We ran r2SCAN on RaNiIO6 [P312, #149] and found that its size of the spin moment per nickel atom with spin-orbit interaction included is 0.87 μ_B and its spin contribution to the total magnetic moment with SOC is 1.00 μB per formula unit.

When Li7PuO6 [R3] is calculated with r²SCAN+U, the size of the spin moment per plutonium atom with spin-orbit interaction included is 2.58 μ_B and the spin contribution to the total magnetic moment with SOC is 2.84 μB per formula unit.

When CuPuBr6 [C2/m, #12] is calculated with r²SCAN+U+rVV10, the size of the spin moment per copper atom with spin-orbit interaction included is 0.47 μ_B, the size of the spin moment per plutonium atom with spin-orbit interaction included is 3.86 μ_B and the spin contribution to the total magnetic moment with SOC is 2.89 μB per formula unit.

When EuPt2InSi [P4/nmm, #129] is calculated with r2SCAN, the size of the spin moment per europium atom with spin-orbit interaction included is 6.70 μ_B.

When BaIrSbO6 [P312, #149] is calculated with r2SCAN, the size of the spin moment per iridium atom with spin-orbit interaction included is 0.81 μ_B.

We ran r²SCAN+U+rVV10 on K2Mn3I8 [C2/m] and found that its size of the spin moment per manganese atom with spin-orbit interaction included is 4.62 μ_B.

When Al2PuCmO6 [Cm, #8] is calculated with r2SCAN, the size of the spin moment per plutonium atom with spin-orbit interaction included is 4.30 μ_B, the magnitude of the Cm spin magnetic moment with spin-orbit coupling is 6.27 μ_B and the spin contribution to the total magnetic moment with SOC is 1.98 μB per formula unit.

We ran r²SCAN+rVV10 on CmPoBr [P4/nmm, #129] and found that its magnitude of the Cm spin magnetic moment with spin-orbit coupling is 6.70 μ_B and its spin contribution to the total magnetic moment with SOC is 6.85 μB per formula unit.

We ran r2SCAN on Sc3CoSb2 [Pnma] and found that its size of the spin moment per cobalt atom with spin-orbit interaction included is 0.72 μ_B.

We ran r²SCAN+U+rVV10 on TaVI6 [P-31m, #162] and found that its size of the spin moment per tantalum atom with spin-orbit interaction included is 0.51 μ_B, its size of the spin moment per vanadium atom with spin-orbit interaction included is 2.54 μ_B and its spin contribution to the total magnetic moment with SOC is 2.05 μB per formula unit.

We ran r2SCAN on ZrFePt2 [I4/mmm] and found that its size of the spin moment per zirconium atom with spin-orbit interaction included is 0.21 μ_B, its size of the spin moment per iron atom with spin-orbit interaction included is 2.99 μ_B and its spin contribution to the total magnetic moment with SOC is 2.76 μB per formula unit.

We ran r2SCAN on RbPtO2 [Cmcm, #63] and found that its size of the spin moment per platinum atom with spin-orbit interaction included is 0.24 μ_B and its size of the spin moment per oxygen atom with spin-orbit interaction included is 0.19 μ_B.

We ran r²SCAN+rVV10 on Rb2LiNp3S8 [P1] and found that its size of the spin moment per sulfur atom with spin-orbit interaction included is 0.10 μ_B and its spin contribution to the total magnetic moment with SOC is 7.62 μB per formula unit.

We ran r2SCAN on SrYOsO6 [P-31c] and found that its size of the spin moment per osmium atom with spin-orbit interaction included is 0.41 μ_B and its spin contribution to the total magnetic moment with SOC is 0.93 μB per formula unit.

We ran r²SCAN+rVV10 on Rb3LiU2Te6 [C2/m, #12] and found that its size of the spin moment per uranium atom with spin-orbit interaction included is 2.07 μ_B and its spin contribution to the total magnetic moment with SOC is 3.82 μB per formula unit.

When BaUNi2As2 [P-3m1] is calculated with r2SCAN, the size of the spin moment per uranium atom with spin-orbit interaction included is 1.85 μ_B, the size of the spin moment per nickel atom with spin-orbit interaction included is 0.22 μ_B and the spin contribution to the total magnetic moment with SOC is 1.93 μB per formula unit.

We ran r²SCAN+rVV10 on CsLiPuCl4 [P21/m, #11] and found that its size of the spin moment per plutonium atom with spin-orbit interaction included is 5.20 μ_B and its spin contribution to the total magnetic moment with SOC is 5.87 μB per formula unit.

We ran r²SCAN+U on MnTi2SbO8 [Cmmm, #65] and found that its size of the spin moment per manganese atom with spin-orbit interaction included is 3.36 μ_B.

When BaCuAmS3 [Cmcm, #63] is calculated with r2SCAN, the size of the spin moment per americium atom with spin-orbit interaction included is 5.67 μ_B and the spin contribution to the total magnetic moment with SOC is 5.85 μB per formula unit.

When Li4Cu3Cr3Te2O16 [P1] is calculated with r²SCAN+U, the size of the spin moment per copper atom with spin-orbit interaction included is 0.68 μ_B and the spin contribution to the total magnetic moment with SOC is 3.00 μB per formula unit.

When MgNbNiIr [F-43m, #216] is calculated with r2SCAN, the size of the spin moment per nickel atom with spin-orbit interaction included is 0.81 μ_B.

When Ra2YReO6 [Fm-3m, #225] is calculated with r2SCAN, the size of the spin moment per rhenium atom with spin-orbit interaction included is 0.82 μ_B.

When Cs3PaPu2Te6 [C2/m, #12] is calculated with r²SCAN+rVV10, the size of the spin moment per protactinium atom with spin-orbit interaction included is 1.09 μ_B, the size of the spin moment per plutonium atom with spin-orbit interaction included is 5.05 μ_B and the spin contribution to the total magnetic moment with SOC is 11.63 μB per formula unit.

When Cr2IrC [P63/mmc, #194] is calculated with r2SCAN, the size of the spin moment per chromium atom with spin-orbit interaction included is 1.49 μ_B.